| formula | space group | system | functional | remark | result | experiment |
|---|---|---|---|---|---|---|
| Ag<sub>4</sub>Cu<sub>3</sub>Al | I4/mmm, tetragonal | under uniaxial strain of +3.6% in the [001] direction | EAM (force field) | - | atomic volume 15 A^3/atom | - |
| Pb4MgS2Se3 | R-3m | - | PBE0 | - | atomic volume 26 A^3/atom | - |
| Ga<sub>6</sub>Se<sub>3</sub>S<sub>2</sub> | R-3m, rhombohedral | - | BEEF-vdW | - | density of states N(E) averaged over approximately E<sub>F</sub> ± 0.4 eV 0.192 states/eV per atom | - |
| NaInGa4Se8 | P-42m | on the lattice of CuInGa4Se8 | PET-OMAD-S (machine-learned potential) | - | c<sub>11</sub> 71.63 GPa; c<sub>12</sub> 50.26 GPa; c<sub>13</sub> 29.32 GPa; c<sub>33</sub> 25.66 GPa; c<sub>44</sub> -0.55 GPa | - |
| MnCuSi<sub>2</sub> | P2<sub>1</sub>, monoclinic | - | PET-OMat-S (machine-learned potential) | - | compression modulus 172 GPa | - |
| WZr<sub>2</sub>S<sub>4</sub>Se<sub>2</sub> | P-6m2, hexagonal | - | rev-vdW-DF2 | - | ΔH<sub>f</sub> -1.2 eV atom⁻¹ | - |
| Na<sub>3</sub>CaYTe<sub>4</sub> | P-43m, cubic | - | PET-OMat-S (machine-learned potential) | - | compression modulus 26 GPa | - |
| Co<sub>3</sub>PtNi<sub>4</sub> | P4/mmm, tetragonal | - | MACE-MPA-0 (machine-learned potential) | - | ΔH<sub>f</sub> 0.0 eV atom⁻¹ | - |
| TiSnZrS<sub>6</sub> | P-31c, trigonal | - | B3PW91 | - | theoretical band-gap energy 1.5 eV | - |
| Hg<sub>2</sub>Zn<sub>5</sub>Te<sub>7</sub> | I-4m2, tetragonal | - | GGA-PBEsol | - | unit-cell parameter a 4.370 angstrom; lattice parameter c 43.53 angstrom; ρ<sub>calc</sub> 6.477 g/cm3; mean nearest-neighbour distance 2.670 angstrom | - |
| Y2ScInN4 | C2/m | - | HSE06 hybrid DFT | - | theoretical direct band gap 2.445 eV | - |
| 4H-Ge | - | [0001]–[11-20] shear strain: +1.5% | optB88-vdW | doubtful: differences from other cells or methods may come from unequal k-meshes, smearings or other settings; without LO-TO splitting | ω<sub>max</sub>(Γ) 271 1/cm | unstrained Ge (diamond type, Fd-3m): highest zone-centre phonon 301 cm⁻¹ (Raman scattering) |